First-principles data

DFT-HSE06 predicts that Zn2MnI6 in #12 has a magnitude of the largest Mn magnetic moment within atomic spheres of 4.60 μB.
DFT-r2SCAN predicts that Y5C in R-3m has a logarithmic derivative of the magnetic moment with respect to volume of 0.74 and a bulk modulus of 49.3 GPa.
DFT-HSE06 predicts that Sr4ZnTi3O12 in #229 has a calculated energy band gap of 0.00 eV.
DFT-r2SCAN predicts that MgTaF6 in #12 has an electron effective mass m_n* (density of states) of 8.3 m_e, a N_C (300 K) of 6e+20 per cm³, an energy separation to the next conduction band of the same spin of 0.00 eV, an energy separation to the opposite-spin conduction band minimum of 0.37 eV, an effective hole mass of 18 m_e and a hole DOS effective mass of 13 m_e.
r2SCAN+rVV10 predicts that KPtPS4 in I4/mcm has an electron effective mass m* of 0.68 m_e.
DFT-HSE06 predicts that Lu4Sc2C3S3 in #15 has a calculated E_g (direct) of 1.09 eV, a calculated band gap with SOC of 0.45 eV and a calculated minimum direct band gap with spin-orbit coupling of 1.08 eV.
DFT-r2SCAN predicts that Ba2Fe2Ge2N in #12 has a volume of 22.4 Å3/atom.
DFT-r2SCAN predicts that CaLaAgF6 in #143 has an electron effective mass m_n* (density of states) of 0.73 m_e, a N_C (300 K) of 1.6e+19 per cm³, an energy separation to the next conduction band of 1.35 eV, an effective hole mass of 23 m_e, a hole DOS effective mass of 23 m_e and an effective valence band density of states (300 K) of 2.8e+21 per cm³.